Computed values

compound & space group & system & theory & result \\
\hline
Co₃Pt₂Si₁₀ & I4/mmm & -1% biaxial strain in the (100) plane & TPSS & calculated bandgap energy 0.0 eV \\
YScN₂ & Cm & - & PET-OMat-S (machine-learned potential) & volume per atom 13 A^3/atom \\